Q: What does DFT (LDA) give for the (010) surface of TiCoNi2Si2 (Pmc21) (20.5 Å film)?
A: The mean nearest-neighbor separation is 2.276 angstrom, the film thickness (nucleus to nucleus) is 19.19 angstrom and the shortest interatomic distance d_min is 2.138 angstrom.

Task: estimate the DFT-PBE result for the (110) facet of BiSnSr2P2 (P4mm) (12.6 Å slab).
Answer: mean nearest-neighbor separation 2.703 angstrom, film thickness (nucleus to nucleus) 9.634 angstrom and shortest interatomic distance d_min 2.482 angstrom

Q: What does DFT-PBEsol give for the (010) surface of CsI3 (Pnma) (10.2 Å film)?
A: The mean nearest-neighbor separation is 3.129 angstrom, the film thickness (nucleus to nucleus) is 6.902 angstrom and the shortest interatomic distance d_min is 2.883 angstrom.

Q: What does DFT-PBEsol give for the (10-10) surface of In3Al3SbP2As3 (P31m) (18.6 Å film)?
A: The mean nearest-neighbor separation is 2.465 angstrom, the film thickness (nucleus to nucleus) is 17.52 angstrom and the shortest interatomic distance d_min is 2.311 angstrom.

Task: estimate the DFT-PBE result for the (110) facet of rock-salt scandium mononitride (8.0 Å slab).
Answer: mean nearest-neighbor separation 2.165 angstrom, film thickness (nucleus to nucleus) 6.212 angstrom and shortest interatomic distance d_min 2.134 angstrom

Q: What does DFT-PBE give for the (11-20) facet of Ga3As2Sb (P3m1) (8.4 Å slab)?
A: The mean nearest-neighbor separation is 2.515 angstrom, the film thickness (nucleus to nucleus) is 7.276 angstrom and the shortest interatomic distance d_min is 2.470 angstrom.

Task: estimate the DFT-PBE result for the (0001) facet of CrRe2 (P-3m1) (13.1 Å slab) (remark: doubtful).
Answer: mean nearest-neighbor separation 2.599 angstrom, film thickness (nucleus to nucleus) 10.66 angstrom and shortest interatomic distance d_min 2.577 angstrom

Task: estimate the DFT-PBEsol result for the (001) surface of PdSb2 (Pa-3) (9.7 Å film) (remark: doubtful: the cells may differ in a second way, such as a distortion that only some of them made, so their differences needn't come from the stated change).
Answer: mean nearest-neighbor separation 2.625 angstrom, film thickness (nucleus to nucleus) 7.765 angstrom and shortest interatomic distance d_min 2.608 angstrom

Q: What does DFT-PBEsol give for the (001) surface of PtCu4 (Immm) (6.5 Å film)?
A: The mean nearest-neighbor separation is 2.490 angstrom, the film thickness (nucleus to nucleus) is 5.102 angstrom and the shortest interatomic distance d_min is 2.475 angstrom.

Q: What does DFT-PBE give for the (10-10) facet of L11 PtCo (4.7 Å slab)?
A: The mean nearest-neighbor separation is 2.479 angstrom, the film thickness (nucleus to nucleus) is 3.502 angstrom and the shortest interatomic distance d_min is 2.421 angstrom.

Q: What does DFT-PBE give for the (10-10) facet of CuCo (P-3m1) (8.7 Å slab)?
A: The mean nearest-neighbor separation is 2.454 angstrom, the film thickness (nucleus to nucleus) is 7.240 angstrom and the shortest interatomic distance d_min is 2.385 angstrom.

Q: What does DFT-PBEsol give for the (110) facet of monoclinic Nb6C5 (4.5 Å slab)?
A: The mean nearest-neighbor separation is 2.063 angstrom, the film thickness (nucleus to nucleus) is 3.437 angstrom and the shortest interatomic distance d_min is 2.018 angstrom.